Computed values

K2SbOF5 in P31, gap: HSE06 / the Bethe-Salpeter equation (on r²SCAN's bands, from HSE06's gap) / excitation energy of the lowest bright exciton (using the HSE06 band gap): 2.49 eV
C15 CaIr2 in #227 / r2SCAN / heat of formation: -0.52 eV per atom
L10 PtZn in #123, (102) surface / PBEsol / surface energy per unit area: 1.79 J/m²
V3O5 in Cmcm, (011) surface / r²SCAN+rVV10 / surface energy per unit area: 1.19 J/m²
In2SeS2 in I41/amd / HSE06 / calculated direct gap Eg^dir: 1.42 eV / calculated electronic band gap Eg with SOC included: 1.28 eV
Si1 Zr2 in #140 / r2SCAN / heat of formation: -0.83 eV per atom [experiment: formation enthalpy = -210 kJ/mol (298 K)]
Li2SiTe2Se in Cmc21 / r2SCAN / heat of formation: -0.73 eV per atom
Ge1 Hf2 O8 Pb1 in #121 / the study of doping limits (r²SCAN, against HSE06's band edges) / p-type doping limit above the VBM: 1.34 eV / CBM energy minus n-type Fermi-level pinning energy: -0.51 eV
As1 Ni1 Sc2 in #59 / r2SCAN / mass per unit volume: 4.93 g cm⁻³ / energy relative to the most stable decomposition products: 70 meV/atom / cohesive energy (E_coh): 4.85 eV per atom / total DOS at the Fermi energy: 0.42 per eV per atom
Li3Ni2 in R-3m / PBEsol / volume per atom: 12.1 Å³/atom
Ge1 Mg9 Se13 Zn3 in #146 / r2SCAN / heat of formation: -1.19 eV per atom
F12 In3 Li1 Tl2 in #166 / r2SCAN / mass per unit volume: 5.13 g cm⁻³ / energy relative to the most stable decomposition products: 64 meV/atom / cohesive energy (E_coh): 3.93 eV per atom
Co1 P2 Ru1 in #31 / r2SCAN / volume per atom: 12.5 Å³/atom
CuInSi2P4 in I-4 / r2SCAN / heat of formation: -0.30 eV per atom
Mg1 N6 Sc5 in #12 / r2SCAN / elongation ratio of the Wulff shape: 1 / Wulff shape flatness: 1 / area-weighted mean surface energy from the Wulff construction: 1.31 J/m² / formation energy ΔEf for a 5 nm crystallite: -1.725 eV per atom / degree of sphericity of the equilibrium crystal habit: 0.81
Ta2O5 in Pmmn / r2SCAN / magnetization M: 0.00 Bohr magnetons per atom
Ga2 Na1 Pt1 in #166 / r²SCAN+rVV10 / mass per unit volume: 7.65 g cm⁻³ / energy relative to the most stable decomposition products: 35 meV/atom / cohesive energy (E_coh): 3.80 eV per atom / total DOS at the Fermi energy: 0.28 per eV per atom
C3 W1 Zr2 in #12, neutral V(C) / r2SCAN / formation energy of a vacancy of the most electronegative species: 0.30 eV / vacancy-induced change in total magnetic moment: 0.00 μ_B
La1 Sn1 in #141 / r2SCAN / volume per atom: 32.4 Å³/atom
Bi1 Se2 in #12 / G0W0 with spin-orbit coupling / calculated bandgap energy: 0.79 eV
Ca23PtSb8(BO3)8 in P3 / r²SCANh / volume per atom: 18.4 Å³/atom
Be1 Co1 Ni1 Si1 in #129 / r2SCAN / mass per unit volume: 6.66 g cm⁻³ / cohesive energy (E_coh): 4.97 eV per atom / total DOS at the Fermi energy: 0.332 per eV per atom
BaSrCoUO6 in P-1 / r²SCAN+U / mass per unit volume: 7.15 g cm⁻³ / energy relative to the most stable decomposition products: 20 meV/atom
Hf5TiC6 in C2/m / r2SCAN / mass per unit volume: 11.55 g cm⁻³ / energy relative to the most stable decomposition products: 29 meV/atom / cohesive energy (E_coh): 7.89 eV per atom / total DOS at the Fermi energy: 0.12 per eV per atom
In1 Li1 O2 in #141, (100) surface / r2SCAN / valence band maximum below the vacuum level: 5.62 eV
CdSiP2 in I-42d / G0W0 from r²SCAN (with r²SCAN's spin-orbit coupling added) / calculated lowest direct G₀W₀ quasiparticle gap including SOC: 2.12 eV / calculated energy difference between the lowest direct and fundamental quasiparticle gaps (G₀W₀ including spin–orbit coupling): 0.00 eV
ordered K1.75Li0.25Pb2O3 in #146, (11-20) surface / r2SCAN / surface energy per unit area: 0.44 J/m²
Al1 Fe10 in #139 / r2SCAN / modulus of rigidity (G): 66 GPa / elastic modulus (E): 175 GPa
Cs2 Cu6 P5 in #139 / r2SCAN / modulus of rigidity (G): 26 GPa / elastic modulus (E): 66 GPa
Mo4 Si3 W1 in #140 / r2SCAN / modulus of rigidity (G): 133 GPa / elastic modulus (E): 342 GPa
Bi1 Cu4 Na2 O8 in #72 / r²SCANh / heat of formation: -0.98 eV per atom
Co7 Ge2 in #11, (100) surface / r2SCAN / surface energy per unit area: 1.60 J/m²